Computed values

Calculations on Pd3AuS4 (P2/m) with r2SCAN yield a shear modulus of 15 GPa and a Young's modulus of 44 GPa.